methylated amorphous SiO₂ with 2.8 Si-CH₃/nm² and 1.4 OH/nm² (model of SiOCH), reaction O-H* + WF6 → O-WF5* + HF, 1.45 nm² cell; HSE06-D3(BJ)//r2SCAN+rVV10 (remark: not checked against measurements; one patch of a glass that a learned potential made; the slab may have a lower form); E(adsorbed products) − E(separated reactants) -0.42 eV; reaction energy between isolated reactants and isolated products -0.37 eV; gaseous product desorption energy 0.06 eV
single-layer WS₂ on CaC sites between a lower MoS₂ layer on AbA sites and an upper MoS₂ layer on AcA sites, sites lettered from the bottom, anions in capitals, strained to a common lattice; rev-vdW-DF2 with spin-orbit coupling (remark: not checked against measurements); valence band edge E_v at the zone centre relative to the vacuum above the top surface -5.497 eV; share of the VBM partial charge density in layer 1 from the bottom 22 %; share of the VBM partial charge density in layer 2 from the bottom 63 %; share of the VBM partial charge density in layer 3 from the bottom 15 %; conduction band edge E_c at 0.53 of the Γ–K distance from the zone center, relative to the vacuum level on the upper side -4.463 eV; layer-projected weight of the conduction band minimum (CBM) on layer 1 from the bottom 22 %
gas-phase electron-impact dissociative ionization e + WOCl₄ → WOCl₃⁺ + Cl + 2e; B2GP-PLYP-D3(BJ)//ωB97X-D3(BJ) (remark: not checked against measurements); thermodynamic threshold (T = 0 K) 10.87 eV
T-phase (P42/nmc) Hf₀.₅Zr₀.₅O₂ (110) film with 6 layers of metal ions and vacuum on both sides, indexed on a 3.6 × 3.6 × 5.2 Å cell, Hf and Zr in alternate planes, 2×1 cell, bare, held to its symmetry; LDA on r2SCAN+rVV10 geometries (remark: not checked against measurements; keeps its phase only while its symmetry is held); surface energy σ (mean of both faces) 2.2 J/m^2; energy difference E − E_m (m: bulk monoclinic P21/c phase) 682.3 meV per cation; absolute vacuum-level difference between the two surfaces 0.00 eV
second transition state in the aqueous oxidation of the Si-H bond of Si(OSiH3)3-H (a cluster model of silicon's native oxide) by HO2⁻, 3 further explicit waters, etchant at 1 mol/L, multistep oxidation; at this point: H-O forms, Si-H breaks, O-O breaks and H transfer; B3LYP-D4/C-PCM; Si–H distance to the leaving group 1.605 Å; abs(ν_imag) 636 cm⁻¹
TiSi2 [Fddd], Sb on Si's site, with a the shortest axis and c the longest; LAK + defect scattering theory (remark: not checked against measurements); direction-averaged residual resistivity per atomic percent in the dilute limit 1.29 μΩ cm per at.%
initially clean (100) surface of MgO after 5.7 O per nm² have each been replaced by 2 F, 1.41 nm² cell; RPBE//r2SCAN+rVV10 (remark: a rebuilt layer, which a real surface needn't reach); vacuum level shift relative to the unmodified surface, referenced to the electrostatic potential deep in the slab -0.19 eV
molybdenum [Im3̄m, no. 229], isolated 1.42 nm thick (100) slab, 9 atomic layers, 300 K, current along [011]; RPBE on rescaled r2SCAN geometries (remark: not checked against measurements); ballistic conductance normalised to width 17.3 G₀/nm; Sharvin conductance per unit cross section G_Sh/A 0.937 ×10¹⁵ S/m²; Sharvin conductance per unit area relative to the bulk value 0.802; (σ/τ)/(σ/τ)_bulk at equal constant τ 0.427
niobium [Im3̄m, no. 229], substitutional Ru impurity (Ru_Nb); DFT (r2SCAN); ΔV_rel, 216-site supercell -5.8 Å³; shortest defect–Nb distance 2.80 Å; Bader charge of the Ru defect atom -1.48 e
dissociative ionization of gaseous TeCl by electron impact to form Te⁺ + Cl + 2 e⁻; B2GP-PLYP-D3(BJ)//ωB97X-D3(BJ) (remark: not checked against measurements); thermodynamic threshold (T = 0 K) 11.46 eV
amorphous In-Ga oxide (In:Ga = 1:1), In atom (with a share of the trapped electrons; neighbours O at 2.15 and 2.26 Å; nearest metal Ga at 2.87 Å; 3.63 Å from the defect) at an O vacancy holding one H (charge -1; as H on metal; the missing O was bonded to 3 In; nearest metals In at 1.6 Å, In at 2.1 Å, Ga at 3.1 Å, In at 3.5 Å and In at 3.6 Å); r2SCAN ΔSCF (remark: not checked against measurements; a learned potential made the glass; it may ionize in a larger cell; metals trap two of the electrons, and in HSE06 such forms are almost never as stable as charge +1; without the cell's charged background, about 0.2 eV higher per unit of positive charge); In 3d chemical shift in binding energy, referenced to the average of all In sites in the defect-free film -0.79 eV
Sc₂RuIn [P4/mmm, no. 123], averaged over orientations, single crystal with fully diffuse surfaces; r2SCAN+SOC + a Boltzmann size-effect model (remark: not checked against measurements; its bulk resistivity comes from a calculation that missed its lab check); film resistivity ρ at t = 5 nm, T = 295 K 37.2 μΩ·cm; film resistivity ρ at t = 10 nm, T = 295 K 26.4 μΩ·cm; film resistivity ρ at t = 20 nm, T = 295 K 20.8 μΩ·cm; film resistivity ρ at t = 50 nm, T = 295 K 17.4 μΩ·cm
La-doped tetragonal (P42/nmc) ZrO₂ with La on 12.5% of cation sites and compensating vacancies on 3.12% of O sites, stress-free, one quasi-random Zr28La4O62 cell; DFT (r2SCAN) (remark: not checked against measurements); pseudocubic short-axis length 5.169 Å; pseudocubic lattice parameter b_pc, with a_pc ≤ b_pc ≤ c_pc 5.173 Å; longest edge of the pseudocubic cell 5.241 Å
TaPt3 [P21/m], r2SCAN structure, axes a < b < c; DFT (r2SCAN); product of bulk resistivity and electron mean free path ρ_0λ (constant λ, conductivity averaged over directions) 27.9 ×10⁻¹⁶ Ω m²
clean Co(0001) surface, inhibitor layer of butylphosphonic acid (bound by BuPO3H2 → PC4H10O3* + ½ H2), 1.47 nm² cell; r2SCAN+rVV10 (remark: this method missed its lab check on layers' densities and losses); reaction energy per added molecule from 0 to 0.7 per nm² -2.06 eV; reaction energy per added molecule from 0.7 to 1.4 per nm² -2.06 eV; reaction energy per added molecule from 1.4 to 2 per nm² -2.70 eV; reaction energy per added molecule from 2 to 2.7 per nm² -2.01 eV; reaction energy per added molecule from 2.7 to 3.4 per nm² -1.86 eV; reaction energy per added molecule from 3.4 to 4.1 per nm² -2.10 eV
gaseous YMe2(OH)⁻, doublet, anion of: hydroxodimethylyttrium; ωB97X-D3(BJ); central atom–ligand distance d(Y–C) 2.404 Å; Y–O distance 2.049 Å; C–Y–C angle 105 degrees; ∠C–Y–O 109 degrees
2H-tungsten diselenide [P6₃/mmc, no. 194], Ca substitutional on W (Ca_W); DD-RSH-CAM; ZPL energy for hole capture by the -2 charge state 1.08 eV; lattice relaxation energy for hole capture by the -2 charge state 0.03 eV; luminescence peak if a centre of charge -2 captures a hole radiatively 1.05 eV; PL FWHM (300 K, hole capture, initial charge -2) 0.09 eV
amorphous InGaZnO₄ with a low mass density of 4.75 g cm⁻³, O atom (bonded to 1 Ga and 2 Zn; 2.71 Å from the defect) at interstitial H (charge -1; as H on metal; nearest metals In at 1.8 Å, Ga at 2.7 Å, Zn at 2.8 Å, Ga at 3.1 Å and In at 3.3 Å); LAK on r2SCAN geometries (remark: such values missed their lab check; a learned potential made the glass; usually not the lowest form at this charge; the sign means little, as η is near 1); electric quadrupole coupling constant C_Q of the O-17 nucleus 4.63 MHz
electron-impact ion-pair formation from gas-phase W(O)H₂ giving W(O)H⁺ and H⁻; CCSD(T)//ωB97X-D3(BJ) (remark: not checked against measurements; some of this molecule's thresholds have a large triples correction); thermodynamic threshold (T = 0 K) 10.40 eV
electron-impact ion-pair formation from gas-phase GaClI giving GaI⁺ and Cl⁻; PBE0-D3(BJ)//ωB97X-D3(BJ) (remark: not checked against measurements); thermodynamic threshold (T = 0 K) 7.78 eV
copper [Fm3̄m, no. 225]; PBEsol on rescaled r2SCAN geometries (remark: not checked against measurements); bulk ballistic G/A along [011] (T = 300 K) 1.18 ×10¹⁵ S/m²
wurtzite BeO containing 4.17 at.% zinc relative to total cations, stress-free, one quasi-random Be46Zn2O48 cell; DFT-PBEsol (remark: not checked against measurements); thickness coupling coefficient kt² 0.5 %
bare W(110), reaction Hf(OiPr)4 → Hf(OiPr)3* + OiPr* (Hf(OiPr)4 = tetraisopropoxohafnium) at a full inhibitor layer of acetylacetone (enol) (bound by Hacac → C5H7O2* + ½ H2; 2.7 per nm²), less one molecule per cell,, 1.48 nm² cell, gas at 10 Pa; transition-state theory on r2SCAN+rVV10 (remark: not checked against measurements; a higher saddle may lie on the way; from a constrained structure, not a true saddle; the product can fall back, so it assumes a further step that takes 1 s; with estimated vibrations); log10 of the net rate per site in s⁻¹ at 150 °C, for this reaction in the absence of competing ones -0.4; log10 of the net rate per site in s⁻¹ at 250 °C, for this reaction in the absence of competing ones -3.9; log10 of the net rate per site in s⁻¹ at 350 °C, for this reaction in the absence of competing ones -6.3
single gas-phase pair of neutral Cu and Ru atoms, lowest electronic state found, relative to the separate atoms; scalar-relativistic LDA (remark: not checked against measurements); interaction energy ΔE_int at 0.3 Å 8097.8 eV; interaction energy ΔE_int at 0.35 Å 5440.0 eV; interaction energy ΔE_int at 0.4 Å 3762.4 eV; interaction energy ΔE_int at 0.45 Å 2688.2 eV; interaction energy ΔE_int at 0.5 Å 1974.6 eV; interaction energy ΔE_int at 0.6 Å 1037.4 eV
gaseous AlBr3(SMe2), name: tribromo(dimethyl sulfide)aluminium; PBE0-D3(BJ)//ωB97X-D3(BJ) (remark: not checked against measurements); ionisation energy (vertical) 9.53 eV; adiabatic ionisation potential (AIP) 9.20 eV; adiabatic EA (anion relaxes to weakly associated fragments) 1.14 eV; anion VDE (anion is a weakly bound complex of fragments) 4.73 eV
gas-phase reaction AlBr2I → AlBrI + Br; a collision-limit estimate on PBE0-D3(BJ) with Lindemann falloff (remark: not checked against measurements); upper-limit log10 k (k in s⁻¹) at 300 °C with 100 Pa of N₂ as bath gas -21.9
aluminum arsenide, Sc substitutional on Al (Sc_Al), with the pure elements as reservoirs; hybrid DFT (HSE06) (remark: a hybrid suits this metal reservoir poorly; not checked against measurements); formation energy (E_F = E_g/2) -0.43 eV; favored charge state for the Fermi level at the gap center 0.00 e; defect formation energy at the valence band maximum (q = 0) -0.43 eV
the reaction EtCpH* → (EtCp)* + H* on Ru(0001), EtCpH: 1-ethylcyclopentadiene; harmonic transition-state theory on optB88-vdW//rev-vdW-DF2 (remark: the same calculation in rev-vdW-DF2 missed its lab check on barriers); decadic logarithm of the forward rate coefficient in s⁻¹ at 200 °C 11.1; decadic logarithm of the forward rate coefficient in s⁻¹ at 300 °C 11.6; decadic logarithm of the forward rate coefficient in s⁻¹ at 400 °C 12.0; base-10 logarithm of the per-site reverse rate constant in s⁻¹ at 300 °C and unit coverages 4.5; log₁₀ of the surface reaction probability per collision from the gas phase at 300 °C 0.0
amorphous In-Ga-Zn-O (In:Ga:Zn = 3:1:2), O atom (bonded to 2 In, 1 Ga and 1 Zn; to 1 In, 1 Ga and 1 Zn without the defect; 3.99 Å from the defect) at an O vacancy holding two H (charge +2; as one H on metal and a hydroxyl; the missing O was bonded to 1 In, 1 Ga and 2 Zn; nearest metals Zn at 1.7 Å, Ga at 2.0 Å, Zn at 2.1 Å, In at 3.0 Å and Ga at 3.4 Å); DFT (r2SCAN) (remark: such values missed their lab check; a learned potential made the glass; includes a lasting rearrangement of the glass); electric quadrupole coupling constant C_Q of the O-17 nucleus 4.28 MHz; electric field gradient asymmetry parameter 0.37
gaseous SiH3(dmp), name: (3-dimethylaminopropyl)silane; ωB97M-V//ωB97X-D3(BJ); cation energy change on optimisation from the neutral molecule's geometry (cation isomerises) -0.85 eV
rutile TiO2, (110) film clamped to the lattice of SnO2, space group Ima2; r2SCAN+rVV10 (remark: not checked against measurements); relative contribution of O orbitals to the VB edge 0.99; normalized projection of the CBM onto Ti atoms 0.93; normalized projection of the CBM onto O atoms 0.07
aqueous cleavage of the Si-Si bond of SiF-Si at a corner of a ten-atom cage cut from silicon and capped with H, as on a (111) face (a cluster model of silicon) by HF, 3 further explicit waters, etchant at 1 mol/L, associative path; r2SCAN-D4/SMD//B3LYP-D4 (remark: this method missed its lab check; the change with temperature is unreliable; a lower path may exist); log10 of the reaction rate per bond in 1/s from the Eyring equation at 80 °C with 1 M etchant -4.0